DFT results

| Crystal | System | Method | Remark | NQCC C_Q for ¹⁷O [MHz] |
|---|---|---|---|---|
| amorphous ternary oxide containing indium and gallium in a mole ratio of 1 to 5 | O atom (bonded to 2 In and 1 Ga at 1.80 to 2.19 Å), defect-free, melt-quenched sample 8 | LAK on r2SCAN geometries | such values missed their lab check; a learned potential made the glass | 3.93 |